ωB97X-D3(BJ) run on the gas-phase oxidative addition Ir(EtCp)(CO) + CH3OH → IrH(CH3O)(EtCp)(CO) finished: O-H distance (broken bond, in the product) = 2.47 Å, O-H Mayer bond order (broken bond, in the product) = 0.00, Ir-O distance (new bond in the product) = 2.01 Å, Ir-O Mayer bond order (new bond in the product) = 0.66, Ir-H distance (new bond in the product) = 1.58 Å, Ir-H Mayer bond order (new bond in the product) = 0.88
ωB97X-D3(BJ) run on the gas-phase oxidative addition IrCp + H2O → IrHCp(OH) finished: O-H distance (broken bond, in the product) = 2.43 Å, O-H Mayer bond order (broken bond, in the product) = 0.00, Ir-O distance (new bond in the product) = 1.92 Å, Ir-O Mayer bond order (new bond in the product) = 1.01, Ir-H distance (new bond in the product) = 1.60 Å, Ir-H Mayer bond order (new bond in the product) = 0.95
ωB97X-D3(BJ) run on bimolecular oxidative-addition reaction between MoI4(g) and CH3OH(g) producing MoH(CH3O)I4(g) finished: O-H distance (broken bond, in the product) = 2.31 Å, O-H Mayer bond order (broken bond, in the product) = 0.00, Mo-O distance (new bond in the product) = 1.78 Å, Mo-O Mayer bond order (new bond in the product) = 1.18, Mo-H distance (new bond in the product) = 1.69 Å, Mo-H Mayer bond order (new bond in the product) = 0.62